DFT results

1. SiH<sub>4</sub> on the α-cristobalite SiO<sub>2</sub>(101) facet with 4.9 OCH<sub>3</sub> moieties per nm², coverage 0.61 per nm², intact: RPA@PBEsol//r²SCAN+rVV10 (remark: not checked against measurements) electronic adsorption energy ΔE<sub>ads</sub>, exothermic negative -0.12 eV